With SevenNet-0 (machine-learned potential), we obtain for Zn2ScGa3O8 (R-3m) a bulk modulus of 156 GPa. Calculations on SrMgCu2Ag2 (P-3m1) with DFT (PBEsol) yield a bulk modulus of 60 GPa. With DFT (r2SCAN), we obtain for V4Pd (Fmmm) a bulk modulus of 199 GPa. Calculations on Mg6LaHf (P4/mmm) with PET-OMat-S (machine-learned potential) yield a bulk modulus of 40 GPa. Calculations on Ge4SSe3 (R-3m) with PET-MAD-S 1.6 (machine-learned potential) yield a bulk modulus of 57 GPa. Calculations on CsNaSeF6 (P312) with DFT (PBEsol) yield a bulk modulus of 20 GPa. With DFT (r2SCAN), we obtain for Ir2Si (Fm-3m) a bulk modulus of 277 GPa. Calculations on Ca2RhNi2 (Immm) with PET-OMat-S (machine-learned potential) yield a bulk modulus of 77 GPa.